DFT results

With DFT-HSE06, we obtain for Cu2BeS2 [Ibam, no. 72] a formation energy of -0.5 eV per atom.

With r²SCAN+U+rVV10, we obtain for Mn7S2Cl10 [P2/m, no. 10] (remark: the magnetic order is undecided) a magnetic moment of 1.3 μB per atom.